First-principles data

[DFT-r2SCAN] InGaZnO4 (amorphous), Zn atom (with a share of the trapped electrons; neighbours O at 1.94, 2.00 and 2.36 Å; nearest metal Ga at 2.42 Å; 1.54 Å from the defect) at an O vacancy (charge 0; the missing O was bonded to 1 Ga and 3 Zn; nearest metals Ga at 1.5 Å, Zn at 1.5 Å, Zn at 2.6 Å, Zn at 2.7 Å and Ga at 3.6 Å) (remark: not checked against measurements; a learned potential made the glass; with the core hole its sign may differ): initial-state chemical shift of the Zn 1s binding energy from its mean in the defect-free film = 0.97 eV, initial-state Zn 1s core-level binding energy shift relative to the same atom in the defect-free structure = 0.59 eV